Relaxed structures from a DFT study of PF adsorbed on Al-terminated Ni2Al3(10-11)

They can include metastable forms and reference structures, such as a clean host or a free molecule. Learned potentials proposed many of the starting structures, and made any amorphous part.

A slab (Al60FNi30P), relaxed in rev-vdW-DF2 with the first 50 atoms held:
92
Lattice="11.7163 0 0 -5.5533 10.3166 0 0 0 25" pbc="T T F"
Al 5.361 1.13 6
Al 1.908 3.193 6
Al -1.546 5.256 6
Al 6.716 7.32 6
Al 3.262 9.383 6
Al 2.685 0.572 6.107
Al 8.154 1.882 6.054
Al -0.769 2.635 6.107
Al 4.7 3.946 6.054
Al 7.493 4.698 6.107
Al 1.246 6.009 6.054
Al 4.039 6.762 6.107
Al -2.208 8.072 6.054
Al 0.585 8.825 6.107
Al 6.055 10.136 6.054
Ni 9.837 0.777 7.418
Ni 6.383 2.841 7.418
Ni 2.929 4.904 7.418
Ni -0.524 6.967 7.418
Ni -3.978 9.031 7.418
Ni 7.162 0.221 7.528
Ni 3.708 2.284 7.528
Ni 0.254 4.348 7.528
Ni -3.2 6.411 7.528
Ni 5.063 8.474 7.528
Al 2.598 0.427 8.839
Al -0.856 2.49 8.839
Al 7.407 4.553 8.839
Al 3.953 6.617 8.839
Al 0.499 8.68 8.839
Al 5.391 1.179 8.892
Al 8.184 1.932 8.946
Al 1.937 3.243 8.892
Al 4.73 3.995 8.946
Al -1.517 5.306 8.892
Al 1.276 6.059 8.946
Al 6.746 7.369 8.892
Al -2.178 8.122 8.946
Al 3.292 9.433 8.892
Al 6.085 10.185 8.946
Ni 7.074 0.074 10.257
Ni 3.62 2.138 10.257
Ni 0.166 4.201 10.257
Ni -3.287 6.264 10.257
Ni 4.975 8.328 10.257
Ni 0.945 1.582 10.366
Ni 9.207 3.645 10.366
Ni 5.753 5.708 10.366
Ni 2.299 7.771 10.366
Ni -1.155 9.835 10.366
Al 8.094 1.795 11.641
Al 4.646 3.866 11.644
Al -2.252 7.987 11.644
Al 6.007 10.041 11.641
Al 2.613 0.44 11.706
Al -0.839 2.518 11.715
Al 7.412 4.573 11.707
Al 1.194 5.922 11.657
Al 3.97 6.634 11.712
Al 0.506 8.704 11.712
Al 5.408 1.221 11.77
Al 1.972 3.285 11.764
Al -1.496 5.357 11.764
Al 6.774 7.404 11.77
Al 3.314 9.47 11.762
Ni 0.834 1.389 13.162
Ni 9.089 3.456 13.162
Ni 2.985 4.997 13.24
Ni 5.667 5.524 13.198
Ni -0.469 7.06 13.24
Ni 2.195 7.597 13.203
Ni -1.276 9.672 13.198
Ni 9.876 0.841 13.267
Ni 6.406 2.926 13.273
Ni -3.913 9.091 13.273
Al 7.985 1.63 14.419
Al 4.505 3.694 14.43
Al -2.337 7.781 14.43
Al 5.913 9.867 14.42
Al 2.695 0.659 14.463
Al 5.334 1.117 14.476
Al -0.781 2.615 14.473
Al 1.848 3.212 14.483
Al 7.564 4.749 14.463
Al -1.502 5.213 14.483
Al 1.141 5.833 14.495
Al 4.079 6.8 14.476
Al 6.717 7.29 14.476
Al 0.601 8.879 14.476
Al 3.248 9.359 14.471
P 0.164 4.197 16.014
F 0.063 4.03 17.679

A slab (Al60FNi30P), relaxed in rev-vdW-DF2 with the first 50 atoms held:
92
Lattice="11.7163 0 0 -5.5533 10.3166 0 0 0 25" pbc="T T F"
Al 5.361 1.13 6
Al 1.908 3.193 6
Al -1.546 5.256 6
Al 6.716 7.32 6
Al 3.262 9.383 6
Al 2.685 0.572 6.107
Al 8.154 1.882 6.054
Al -0.769 2.635 6.107
Al 4.7 3.946 6.054
Al 7.493 4.698 6.107
Al 1.246 6.009 6.054
Al 4.039 6.762 6.107
Al -2.208 8.072 6.054
Al 0.585 8.825 6.107
Al 6.055 10.136 6.054
Ni 9.837 0.777 7.418
Ni 6.383 2.841 7.418
Ni 2.929 4.904 7.418
Ni -0.524 6.967 7.418
Ni -3.978 9.031 7.418
Ni 7.162 0.221 7.528
Ni 3.708 2.284 7.528
Ni 0.254 4.348 7.528
Ni -3.2 6.411 7.528
Ni 5.063 8.474 7.528
Al 2.598 0.427 8.839
Al -0.856 2.49 8.839
Al 7.407 4.553 8.839
Al 3.953 6.617 8.839
Al 0.499 8.68 8.839
Al 5.391 1.179 8.892
Al 8.184 1.932 8.946
Al 1.937 3.243 8.892
Al 4.73 3.995 8.946
Al -1.517 5.306 8.892
Al 1.276 6.059 8.946
Al 6.746 7.369 8.892
Al -2.178 8.122 8.946
Al 3.292 9.433 8.892
Al 6.085 10.185 8.946
Ni 7.074 0.074 10.257
Ni 3.62 2.138 10.257
Ni 0.166 4.201 10.257
Ni -3.287 6.264 10.257
Ni 4.975 8.328 10.257
Ni 0.945 1.582 10.366
Ni 9.207 3.645 10.366
Ni 5.753 5.708 10.366
Ni 2.299 7.771 10.366
Ni -1.155 9.835 10.366
Al 8.102 1.809 11.638
Al 1.207 5.928 11.638
Al 2.621 0.465 11.732
Al -0.855 2.504 11.705
Al 4.633 3.834 11.67
Al 7.446 4.58 11.723
Al 3.958 6.664 11.724
Al 6.778 7.423 11.745
Al -2.251 7.987 11.653
Al 0.511 8.687 11.705
Al 6.001 10.057 11.653
Al 5.429 1.206 11.757
Al 1.943 3.289 11.757
Al -1.475 5.341 11.778
Al 3.303 9.486 11.778
Ni 5.663 5.556 13.042
Ni 0.841 1.401 13.217
Ni 6.412 2.918 13.225
Ni 2.984 4.966 13.224
Ni -1.264 9.658 13.216
Ni 9.887 0.88 13.271
Ni 9.082 3.443 13.26
Ni -0.457 7.06 13.271
Ni 2.181 7.565 13.261
Ni -3.931 9.11 13.258
Al 5.226 1.226 14.447
Al 7.913 1.524 14.38
Al -0.663 2.784 14.437
Al 2.057 3.119 14.447
Al 1.045 5.626 14.38
Al -2.365 7.808 14.433
Al 0.666 8.989 14.437
Al 5.896 9.872 14.433
Al 2.668 0.543 14.532
Al 7.44 4.696 14.531
Al -1.643 5.283 14.48
Al 4.062 6.714 14.532
Al 6.702 7.297 14.453
Al 3.332 9.31 14.48
Al 4.679 3.909 14.59
P 5.719 5.652 16.075
F 5.714 5.646 17.73
